Cd2AuZr (P4/mmm, tetragonal) by r2SCAN -> wavenumber of the lowest-lying optical phonon at the Brillouin zone centre (negative if imaginary) 62.65 1/cm
MgHg4S4Se (R3m), +1.6% biaxial strain in the (0001) plane, other dimensions held by r2SCAN -> wavenumber of the lowest-lying optical phonon at the Brillouin zone centre (negative if imaginary) 19.38 1/cm
ZrPdSi (P-6m2) by HSE06 -> elastic tensor component C33 175.6 GPa, elastic tensor component C44 84.38 GPa, Γ-point frequency of the computational cell's topmost phonon branch 347.0 1/cm, isotropic Poisson ratio (VRH) 0.304, polycrystalline longitudinal sound velocity 5.903 km s⁻¹, transverse sound velocity vt of the polycrystalline aggregate 3.130 km s⁻¹
LuSeO3F (P21/m) by r²SCAN+rVV10 -> average volume per atom 15.7 Å³ per atom
NaIrSeS (Cm) by r²SCAN+SOC -> average volume per atom 19.2 Å³ per atom
ordered Hg0.5Cd0.5Se (R3m, rhombohedral) by r2SCAN (remark: without LO-TO splitting) -> highest Γ-point phonon frequency 186 1/cm
Pt3Ir6ZrHf2 (C2/m, monoclinic) by r2SCAN -> crystal density 19.45 g/cm^3, average nearest-neighbor distance 2.789 Å, length of lattice vector a 9.645 Å, b lattice parameter 5.639 Å, lattice constant c 6.864 Å, β (conventional cell) 91.04 °
AlCuPt2 (I4/mmm, tetragonal) by PBEsol -> formation energy -0.71 eV atom⁻¹
Bi2Pb3Se6 (R-3m, rhombohedral) by rVV10 -> hole effective mass mh* harmonically averaged over directions 0.172 m_0, polycrystalline shear modulus in the Voigt-Reuss-Hill approximation 24.17 GPa, E_Hill 61.06 GPa, elastic tensor component C11 81.67 GPa, elastic tensor component C12 24.29 GPa
CsBeAs (P4/nmm) by r2SCAN (remark: doubtful) -> relative permittivity εr (electronic contribution, averaged over directions) 7.759, isotropically averaged refractive index n(λ → ∞) 2.785
Zr2PSeS (P2/m, monoclinic) by optPBE-vdW -> electronic density of states near the Fermi level (within about 0.4 eV) 0.334 states/eV per atom, polycrystalline shear modulus in the Voigt-Reuss-Hill approximation 25.66 GPa, E_Hill 64.07 GPa, Γ-point frequency of the computational cell's topmost phonon branch 369.6 1/cm, mixing energy relative to Zr2PS2 and Zr2PSe2 in the R-3m structure 0.155 meV atom⁻¹, isotropic Poisson ratio (VRH) 0.248
Ca4N2HI (R-3m, rhombohedral) by r2SCAN (remark: without LO-TO splitting) -> highest Γ-point phonon frequency 800 1/cm